DFT results

Compound & Symmetry & Case & Theory & Tensile surface stress averaged over directions [N/m] \\
\hline
AgV(SO$_{4}$)$_{2}$ & R$\bar{3}$ & (10$\bar{1}$1) surface, outermost layer half a plane of VO$_{2}$, subsurface O & r2SCAN+U & -0.5 \\